Simulation summary

optB88-vdW//r2SCAN+rVV10 predicts that the reaction O-H* + Hf(MeCp)2Me2 → O-Hf(MeCp)Me2* + MeCpH (Hf(MeCp)2Me2 = dimethylbis(methylcyclopentadienyl)hafnium) at a full inhibitor layer of aniline (bound by aniline + OH* → C6H6N* + H2O; 4.2 per nm²), less one molecule per cell, on a-HfO2 (6.7 OH/nm²) (1.19 nm² cell) (remark: not checked against measurements; a surface atom is drawn up, over an unknown barrier; an unconfirmed saddle; one patch of a glass that a learned potential made) has a transition-state energy relative to the separated reactants of 1.69 eV, an activation barrier relative to the adsorbed state of 2.74 eV and a shift of the transition-state energy by the inhibitor, inhibited less uninhibited surface, each at its best site of 1.90 eV.
ωB97M-V//r2SCAN+rVV10 with a CCSD(T) cluster correction gives the reaction O-H* + Si2Cl6 → O-Si(SiCl3)Cl2* + HCl on amorphous SiO2 with 4.1 OH per nm² (1.45 nm² cell) (remark: r2SCAN+rVV10 missed its lab check on barriers; one patch of a glass that a learned potential made; the saddle may be that of another motion; the slab has a lower form) a transition-state energy relative to the separated reactants of 0.14 eV.
PBE0-D3(BJ) on r2SCAN+rVV10 geometries predicts that the reaction Si-H + NH3 → Si-NH2 + H2 of one molecule with one Si-H bond in hydrogenated amorphous SiCN with 39 atomic percent hydrogen (simulated as Si36N22C28H54) (at one 1.49 Å bond picked as typical, with the attacked Si bonded to 1 H and 3 C, and the leaving H to 1 Si) (remark: barely checked against measurements; the glass is a bond-switching model; probably about 0.2 eV too low, to judge by coupled cluster on molecules) has a TS energy (relative to the isolated molecule and bare glass) of 1.66 eV and a reaction barrier measured from the molecule's most stable state beside the bond of 1.76 eV.
PBE0-D3(BJ) on r2SCAN+rVV10 geometries gives the reaction Hf-N + H2O → Hf-OH + H-N of one molecule with one Hf-N bond in Hf2Si2O5N2 (amorphous) (at one 2.01 Å bond picked for a low transition state, with the attacked Hf bonded to 3 O and 2 N, and the leaving N to 4 Hf at angles of 96°, 103° and 151° to the bond) (remark: barely checked against measurements; a learned potential made the glass; other bonds change too; probably about 0.2 eV too low, to judge by coupled cluster on molecules; the search is unsure in glasses with a metal; the attacked bond doesn't fully break) a TS energy (relative to the isolated molecule and bare glass) of -0.58 eV and a reaction barrier measured from the molecule's most stable state beside the bond of 0.19 eV.
rev-vdW-DF2//r2SCAN+rVV10 gives the reaction C4H7O* + H2O → butanal + OH* at a full inhibitor layer of butanal (bound by butanal → C4H7O* + ½ H2; 3.8 per nm²) on clean ruthenium (0001) surface (1.57 nm² cell) (remark: r2SCAN+rVV10 missed its lab check on layers' densities and losses) a transition-state energy relative to the separated reactants of 0.17 eV, a final-state energy with products adsorbed, relative to reactants at infinite separation of -0.02 eV, a net reaction energy with reactants and products at infinite separation of 0.55 eV and a reaction energy for desorption of the gaseous product of 0.57 eV.
r2SCAN+rVV10 predicts that the reaction Ta(NMe2)5 → Ta(NMe2)4* + NMe2* (Ta(NMe2)5 = pentakis(dimethylamido)tantalum) at a full inhibitor layer of butanethiol (bound by BuSH → C4H9* + S* + ½ H2; 2.7 per nm²) on clean tungsten (110) surface (1.48 nm² cell) (remark: not checked against measurements; an unconfirmed saddle; the inhibitors move aside, over an unknown barrier) has a transition-state energy relative to the separated reactants of 1.22 eV, an activation barrier relative to the adsorbed state of 2.18 eV and a shift of the transition-state energy by the inhibitor, inhibited less uninhibited surface, each at its best site of 3.77 eV.
optB88-vdW//r2SCAN+rVV10 gives the reaction [C11H19O2]* + HfCl4 → Cl* + [C11H19O2]HfCl3 at a full inhibitor layer of 2,2,6,6-tetramethyl-3,5-heptanedione (enol) (bound by Hthd + NH2* → C11H19O2* + NH3; 1.7 per nm²) on amorphous Si3N4 with 4.3 NH2 and 4.3 NH per nm² (1.16 nm² cell) (remark: not checked against measurements; from a constrained structure, not a true saddle; its edge-sharing tetrahedra may be unusually reactive; one patch of a glass that a learned potential made; the slab has a lower form) a transition-state energy relative to the separated reactants of 2.76 eV and an activation barrier relative to the adsorbed state of 3.32 eV.
r2SCAN+rVV10 predicts that the reaction Si-CH3 + H2O → Si-OH + CH4 of one molecule with one Si-CH3 bond in porous organosilicate glass (SiCOH) with two methyl groups to three Si (modelled as Si27C18O45H54) (lowest found in a search over such bonds) (remark: barely checked against measurements; the glass is a bond-switching model; probably about 0.2 eV too low, to judge by coupled cluster on molecules; includes a lasting rearrangement of the glass) has a TS energy (relative to the isolated molecule and bare glass) of 1.57 eV.
optB88-vdW//r2SCAN+rVV10 predicts that the reaction O-[C6H11]* + MoCl5 → O-MoCl4* + [C6H11]Cl at a full inhibitor layer of 3-hexyne (bound by hexyne + H* → C6H11*; 2.7 per nm²) on amorphous MoO3 slab with a surface OH density of 4.1 per nm², modeling the native oxide on molybdenum (1.46 nm² cell) (remark: not checked against measurements; a structure isn't fully relaxed; from a constrained structure, not a true saddle; one patch of a glass that a learned potential made) has a transition-state energy relative to the separated reactants of 1.96 eV and an activation barrier relative to the adsorbed state of 2.91 eV.
r2SCAN+rVV10 predicts that the reaction Si-H + H2O → Si-OH + H2 of one molecule with one Si-H bond in H12Si108 model of a-Si:H with 10% H (lowest found in a search over such bonds) (remark: barely checked against measurements; a learned potential made the glass; some cells of the glass have a lower form; probably about 0.2 eV too low, to judge by coupled cluster on molecules) has a TS energy (relative to the isolated molecule and bare glass) of 1.11 eV.
optB88-vdW//r2SCAN+rVV10 gives the reaction MoO2Cl2 → MoO2Cl* + Cl* at a full inhibitor layer of bis(dimethylamino)dimethylsilane (bound by SiMe2(NMe2)2 → SiC6H17N2* + ½ H2; 1.2 per nm²) on clean platinum (111) surface (1.67 nm² cell) (remark: not checked against measurements; from a constrained structure, not a true saddle) a transition-state energy relative to the separated reactants of -1.95 eV and a shift of the transition-state energy by the inhibitor, inhibited less uninhibited surface, each at its best site of -0.84 eV.
rev-vdW-DF2//r2SCAN+rVV10 gives the reaction RuCp2 → C10H9Ru* + H* (by C-H scission, on the surface's metal atoms; RuCp2 = bis(cyclopentadienyl)ruthenium) at a full inhibitor layer of acetylacetone (enol) (bound by Hacac → C5H7O2* + ½ H2; 3.4 per nm²) on bare TiN(100) (1.78 nm² cell) (remark: not checked against measurements; from a constrained structure, not a true saddle) a transition-state energy relative to the separated reactants of 5.29 eV, an activation barrier relative to the adsorbed state of 5.80 eV and a shift of the transition-state energy by the inhibitor, inhibited less uninhibited surface, each at its best site of 4.46 eV.
optB88-vdW//r2SCAN+rVV10 predicts that the reaction Mo(NtBu)2(NMe2)2 → Mo(NtBu)2(NMe2)* + NMe2* (Mo(NtBu)2(NMe2)2 = bis(tert-butylimido)bis(dimethylamido)molybdenum) at a full inhibitor layer of ethanol (bound by EtOH → C2H5O* + ½ H2; 5.9 per nm²) on clean molybdenum (110) surface (1.54 nm² cell) (remark: not checked against measurements; an unconfirmed saddle; its electronic state is in doubt; the inhibitors move aside, over an unknown barrier) has a transition-state energy relative to the separated reactants of 2.26 eV, an activation barrier relative to the adsorbed state of 3.24 eV and a shift of the transition-state energy by the inhibitor, inhibited less uninhibited surface, each at its best site of 6.28 eV.
rev-vdW-DF2//r2SCAN+rVV10 gives the reaction Ru(tmm)(CO)3 → Ru(tmm)(CO)2* + CO (Ru(tmm)(CO)3 = tricarbonyl(trimethylenemethane)ruthenium) at a full inhibitor layer of aniline (bound by aniline + OH* → C6H6N* + H2O; 2.7 per nm²) on a-TiO2 (4.1 OH/nm²) (1.46 nm² cell) (remark: not checked against measurements; from a constrained structure, not a true saddle; one patch of a glass that a learned potential made) a transition-state energy relative to the separated reactants of 0.95 eV, an activation barrier relative to the adsorbed state of 1.75 eV and a shift of the transition-state energy by the inhibitor, inhibited less uninhibited surface, each at its best site of -0.10 eV.
rev-vdW-DF2//r2SCAN+rVV10 gives the reaction [C2H3O2]* + HfCl4 → Cl* + [C2H3O2]HfCl3* at a full inhibitor layer of acetic acid (bound by AcOH + OH* → C2H3O2* + H2O; 5.7 per nm²), less one molecule per cell, on native cobalt oxide, modelled as wurtzite CoO(0001) with 5.7 bridging OH/nm² (1.40 nm² cell) (remark: not checked against measurements; from a constrained structure, not a true saddle; the constraint may raise the top; this method nearly closes the oxide's gap) a transition-state energy relative to the separated reactants of 0.14 eV and an activation barrier relative to the adsorbed state of 1.91 eV.
rev-vdW-DF2//r2SCAN+rVV10 gives the reaction O-H* + MoO2Cl2 → O-MoO2Cl* + HCl at a full inhibitor layer of acetic acid (bound by AcOH + OH* → C2H3O2* + H2O; 3.4 per nm²) on amorphous WO3 with 4.1 OH per nm² (a model of tungsten's native oxide) (1.46 nm² cell) (remark: not checked against measurements; an unconfirmed saddle; one patch of a glass that a learned potential made) a transition-state energy relative to the separated reactants of 0.81 eV, an activation barrier relative to the adsorbed state of 1.53 eV and a shift of the transition-state energy by the inhibitor, inhibited less uninhibited surface, each at its best site of 0.92 eV.
PBE0-D3(BJ) on r2SCAN+rVV10 geometries predicts that the reaction B-O + NH3 → B-NH2 + H-O of one molecule with one B-O bond in BPSG with an atomic ratio B:P:Si = 3:2:14 (modeled as Si28B6P4O75) (mean over 3 typical bonds) (remark: barely checked against measurements; the glass is a bond-switching model; probably about 0.2 eV too low, to judge by coupled cluster on molecules) has a TS energy (relative to the isolated molecule and bare glass) of 0.98 eV.